Ag5Y2Mg (I4/mmm, No. 139), neutral vacancy on the Ag sublattice (V_Ag) (next to 8 Ag, 4 Mg and 2 Y), 32 atoms per supercell | r2SCAN+D3(BJ) | N(E) within ~0.4 eV of E_F 0.514 states/eV per atom